Computed values

Within HSE06+rVV10 on r²SCAN+rVV10 geometries, one Nb atom on free-standing monolayer 1H-MoS2 with one Mo vacancy (where it lands, in a periodic sheet of 80 atoms) is found to have a highest filled level relative to the vacuum (on the atom's side) of -6.38 eV and a lowest empty level relative to the vacuum (on the atom's side) of -6.00 eV. tetragonal (P42/nmc) Hf0.5Zr0.5O2 with Ce on 6.25% of the cation sites (clamped to the polar phase's (001) plane at -1% biaxial strain, in its own lowest orientation, one quasi-random Hf15Zr15Ce2O64 cell) was studied in r²SCAN+rVV10, where its effective coordination number of O equals 3.3 and its mean bond length of O equals 2.152 Å. gaseous SiF2Cl2 (name: dichlorodifluorosilane) was studied in r²SCAN-D4//ωB97X-D3(BJ), where its adiabatic ionization energy equals 11.67 eV. Within DFT (PBEsol), a (001)-oriented rock-salt MgO/BeO superlattice (2 and 1 cation planes in turn, stress-free, space group Cc, pseudocubic axes a ≤ b, single domain at 0 K and fixed strain) (remark: not checked against measurements; the rock-salt cell is probably only metastable; functionals give different forms of the rock-salt cell; functionals disagree over twofold along one direction; functionals give different space groups; r2SCAN+rVV10 misses the rise in permittivity seen in real (Be,Mg)O films) is found to have a lowest principal static permittivity of 8.86, a middle principal static permittivity of 9.02 and a highest principal static permittivity of 10.8. A Cl atom (bonded to Si) of intact adsorbed SiMe2Cl2 on bare (100)-oriented silicon surface with asymmetric dimers in a primitive (2×2) pattern (surface coverage 0.85 nm⁻²) was studied in r²SCAN on r²SCAN+rVV10 geometries (remark: at best metastable, as a reacted form is lower), where its Bader charge of Cl (ground state) equals -0.76 e, its Bader charge of Cl (with the core hole, counting its charge) equals 0.02 e and its adsorbate's gain of Bader electrons with the core hole (which overstates the charge transfer) equals 0.16. Within r2SCAN meta-GGA, a tungsten substitutional on hafnium in monoclinic hafnium oxide (space group P2$_1$/c) is found to have a distance from the W atom to its nearest neighbour, O (charge -1) of 2.05 Å and a displacement of the W atom from the lattice site (charge -1) of 0.11 Å. An antimony substitutional on aluminum in wurtzite aluminum nitride (charge state q = 0) was studied in HSE06 (partly with r²SCAN force constants) + T-matrix (remark: not checked against measurements), where its resonant phonon-scattering frequency equals 2.6 THz. the aqueous oxidation of the Ge-H bond of GeH(GeH3)2-H (a cluster model of germanium) by H2O2 with HF (3 further explicit waters, etchant at 1 mol/L, its parts already together, one-step oxidation) was studied in ωB97M-V/SMD//B3LYP-D4 (remark: this method missed its lab check; probably too high, as this functional overestimates saddles with a long O-O bond), where its Gibbs energy of the transition state relative to the separated reactants (Ge-O forms, H-O forms, Ge-H breaks, O-O breaks and H transfer, 25 °C) equals 145.9 kJ/mol. Within r²SCAN+rVV10, one H2O molecule on free-standing pristine hexagonal bilayer SiO2 is found to have a zero-point correction to the energy relative to the free gas (at the transition state for passing through) of 0.108 eV. The ligand transfer F* + Si(CH3)4 → CH3* + SiF(CH3)3, which hands CH3 to a top Si atom (originally bonded to 3 N and 1 F) on (0001) face of beta-Si$_3$N$_4$ bearing 6.0 fluorine atoms and 6.0 NH per square nanometer (surface area of 1.50 nm² per cell) was studied in HSE06-D3(BJ)//r²SCAN+rVV10 (remark: not checked against measurements), where its adsorption energy before reaction (negative if bound) equals -0.43 eV, its reaction energy (from the separated reactants to the separated products) equals 0.03 eV, its reaction energy (from the separated reactants to the adsorbed products, before desorption) equals -0.57 eV and its desorption energy of the gaseous product equals 0.60 eV. Within harmonic transition-state theory on optB88-vdW//rev-vdW-DF2, the elementary step SiH$_3$CH$_3$* → SiH$_2$CH$_3$* + H* on the Ru/Si-terminated (110) surface of RuSi in the CsCl structure type (remark: the same calculation in rev-vdW-DF2 missed its lab check on barriers; it probably has a faster way to split) is found to have a log10 of the forward rate constant in s⁻¹ (200 °C) of 10.0, a log10 of the forward rate constant in s⁻¹ (300 °C) of 10.6, a log10 of the forward rate constant in s⁻¹ (400 °C) of 11.1, a log10 of the backward rate constant in s⁻¹ (300 °C, per site at unit coverages) of 10.1 and a log10 of the reaction probability per collision from the gas (300 °C) of 0.0. Within r²SCAN-D4/SMD//B3LYP-D4, the aqueous cleavage of the Si-Si bond of SiH2-SiH2 in the ring SiH2(SiH2)3 (a cluster model of amorphous silicon) by F⁻ (3 additional explicit water molecules, 1 M etchant, associative mechanism) (remark: this method missed its lab check) is found to have a Gibbs energy of the fourth transition state relative to the separated reactants (H transfer, 25 °C) of 42.9 kJ/mol and a Gibbs energy of the product complex relative to the separated reactants (25 °C) of -68.8 kJ/mol. Within r²SCAN with HSE06 band edges, interstitial Si in HfZrO4 (space group Cmmm) (remark: a lower state may be missing; the host's gap may be too narrow) is found to have a transition level above valence band (+2/-2) of 4.47 eV, a transition level below conduction band (+2/-2) of 0.83 eV, a transition level above valence band (-2/-4) of 4.54 eV and a transition level below conduction band (-2/-4) of 0.75 eV. Al/Ir(111) (fcc) with one Al adatom per cell (102 Å² surface supercell) was studied in LAK + Boltzmann transport (remark: the same calculation in r2SCAN missed its lab check), where its diffuseness 1 - p of electron scattering (share of drift momentum lost, 0 if specular) equals 0.670, its added resistivity times thickness per surface of a thick film equals 3.96 μΩ cm nm, its diffuse-scattering cross-section per defect equals 19.6 Å² and its rise in resistivity times thickness over the clean surface's, scaled to one defect per nm² equals 1.16 μΩ cm nm. Within optB88-vdW//rev-vdW-DF2, dissociation of adsorbed AlFI into AlF* and I* on Al-terminated Al$_3$Ta(110) (remark: this method puts whole depositions too far uphill) is found to have a reaction energy (each species adsorbed separately) of 0.47 eV. Within B3LYP-D4/C-PCM, the third intermediate in the aqueous cleavage of the Si-O bond of Si(CH3)(OH)2-OH (a cluster model of a low-k organosilicate) by HF2⁻ (3 further explicit waters, etchant at 1 mol/L, associative path; at this point: adduct) is found to have a Si-O distance (bond to the leaving group) of 2.056 Å, a Si-F distance (new bond) of 1.709 Å and an angle between the new bond and the bond to the leaving group of 174 degrees.